Calculated properties

HSE06 ΔSCF on r²SCAN+rVV10 geometries gives a surface Zn atom (bonded to 4 O; 2.6 Å below the adsorbate-free surface's top heavy atom) beside intact adsorbed ZrCl4 on amorphous InGaZnO4 with 6.9 OH groups/nm² (surface coverage 0.86 nm⁻²) (remark: its lab check passed, but had no case like this; one small patch, and a learned potential made the glass; the surface is metastable, as it has a lower form; a bond of the surface opens) a Zn 2p3/2 binding energy shift relative to the substrate peak of -0.15 eV.
HSE06 ΔSCF on r²SCAN+rVV10 geometries gives a surface Zn atom (bonded to 3 O, and to O of the adsorbate; 1.4 Å below the adsorbate-free surface's top heavy atom) beside the adsorbed product of the step O-GaEt2* + H2O → O-GaEt(OH)* + C2H6 (earlier: GaEt3 binds at O-H and loses Et as C2H6) on hydroxylated wurtzite ZnO(0001) with a bridging OH density of 5.6 × 10¹⁴ cm⁻² (surface coverage 0.92 nm⁻²) (remark: its lab check passed, but had no case like this; the slab has an unscreened polarization field; the slab's own field lowers the top's lines by roughly 0.2 eV against the substrate's; the product may have lower forms) a Zn 2p3/2 binding energy shift relative to the substrate peak of -0.02 eV.